Simulation summary

| crystal | case | method | shortest bond from adsorbate N to surface Ag [Å] |
|---|---|---|---|
| pyridine on clean Ag(111) | adsorbed as the whole molecule, 0.87 per square nanometre | vdW-DF2 | 2.55 |